Fm-3m NbN(100) on Aea2 Si2CN4(100) was studied in r²SCAN+rVV10 (remark: this method failed a lab check: work of separation), where its interface separation energy equals 1.64 J/m2.
a vertical LaOBr/SiH heterostructure of monolayers was studied in r²SCAN+rVV10, where its binding energy per unit area equals 7.17 meV/Å^2, its d_int equals 2.75 angstrom and its potential step due to the interface dipole equals -0.0435 eV.
Within r²SCAN+rVV10, tetragonal TaAs(001) deposited on tetragonal ZrO2(001) (remark: this method failed a lab check: work of separation) is found to have an interface separation energy of 0.633 J/m2.
F-43m BAs(110) on P42/mnm SnO2(110) was studied in r²SCAN+rVV10 with HSE06 band edges, where its VBM of BAs relative to SnO2 equals 2.75 eV and its CBM of BAs relative to SnO2 equals 1.65 eV.
fcc Ag(100) deposited on tetragonal La2O2Te(101), coincidence cell 3 was studied in r²SCAN+rVV10, where its closest atomic contact across the interface equals 2.60 angstrom and its interface dipole potential step ΔV equals 2.03 eV.
Within r²SCAN+rVV10 with HSE06 band edges, P4/nmm NdOBr(001) on F-43m ErAuSn(100) (remark: 4f levels left out) is found to have a VBM of NdOBr relative to ErAuSn of -4.39 eV and a CBM of NdOBr relative to ErAuSn of 1.08 eV.
monolayer WSSe (S side down) on Nb2CS2 was studied in r²SCAN+rVV10, where its unrelaxed separation energy per unit area equals 0.360 J/m2, its interlayer spacing at the contact equals 3.14 angstrom, its WF of the contact equals 5.78 eV and its vacuum level shift on adding the 2D layer equals -0.966 eV.
Within HSE06 + spin-orbit coupling, Si0.71875Ge0.28125/Si0.875Sn0.125 on Si0.875Sn0.125(001) is found to have a CBM of Si0.875Sn0.125 relative to Si0.71875Ge0.28125 of 0.0515 eV, a calculated band gap of Si0.71875Ge0.28125 of 0.803 eV and a calculated band gap of Si0.875Sn0.125 of 0.829 eV.
Within r²SCAN+rVV10, hexagonal Sm(0001) deposited on orthorhombic ZrGe2(010) is found to have an interface separation energy of 3.34 J/m2, a closest atomic contact across the interface of 2.80 angstrom and a work function of Sm minus that of ZrGe2 of -2.00 eV.
Within r²SCAN+rVV10, monoclinic TaTe2(20-1) deposited on monoclinic LaNbO4(22-1) (remark: this method failed a lab check: work of separation) is found to have an interface separation energy of 0.418 J/m2.
hexagonal TaB2(10-11) deposited on zinc-blende ZnTe(110) was studied in r²SCAN+rVV10 (remark: this method failed a lab check: work of separation), where its interface separation energy equals 0.920 J/m2.
MnNi2 (No. 65) was studied in r²SCAN, where its incompressibility equals 176 GPa.
Within r²SCAN+rVV10, cubic MgS(100) deposited on cubic Ge(100) is found to have an interface separation energy of 0.479 J/m2, a closest atomic contact across the interface of 2.50 angstrom and an interface dipole potential step ΔV of -1.48 eV.
Within r²SCAN+rVV10, R-3c LaAlO3(01-12) on Fm-3m BaTe(100) is found to have a closest atomic contact across the interface of 2.57 angstrom.
Within r²SCAN+rVV10 with HSE06 band edges, Cd(0001) bonded to SnO2(110) is found to have a φ_Bn of -0.590 eV.
Within r²SCAN, the CaSi/Si(111) contact is found to have an interfacial energy σ of 0.702 J/m2.